DFT results

Crystal & Space group & System & Method & Remark & Result \\
\hline
La3SnO & Pm-3m & - & PBEsol + spin-orbit coupling & - & ħω_ph at 50% of cumulative ρ(77 K) 10 meV \\
NaVO$_2$F$_2$ & P2$_1$ & - & DFT-r2SCAN & signs depend on the cell's orientation & piezoelectric charge constant (d$_{14}$) 0.4 pC/N; piezoelectric charge constant (d$_{16}$) -0.1 pC/N; piezoelectric charge constant (d$_{21}$) -15.6 pC/N; piezoelectric charge constant (d$_{22}$) 31.4 pC/N; piezoelectric charge constant (d$_{23}$) -4.2 pC/N; piezoelectric charge constant (d$_{25}$) -2.8 pC/N \\
DyAsSe & Pnma & at 300 K & DFT-r2SCAN & - & median phonon mean free path for heat conduction 19 nm; median heat-carrier speed 2.0 km s⁻¹; median relaxation time of heat-carrying phonons 9.9 ps \\
LuBiO$_3$ & R3c & - & DFT-r2SCAN & - & powder d$_{eff}$ 9.44 pm/V; maximum SHG coefficient d for parallel pump and harmonic polarizations 12.9 pm/V; Miller's ratio 0.148 pm/V \\